We ran r2SCAN+U on Co3Fe9O16 [P2] and found that its ρ_calc is 5.22 g/cc and its signed distance to the hull of all other phases (positive above) is -1 meV/atom.